Calculated properties

1. Cl/InP(110) with 2.7 Cl atoms nm⁻² adsorbed on the originally clean surface, cell area 1.47 nm²: r2SCAN+rVV10 (remark: a rebuilt layer, which a real surface needn't reach; from a provisional projection) average In-P back-bond ICOHP before surface modification (bonds that stay intact, surface In that receives 1 added Cl) -4.62 eV, bond-averaged ICOHP for intact back bonds from surface In with 1 added Cl to neighboring P, after modification -4.60 eV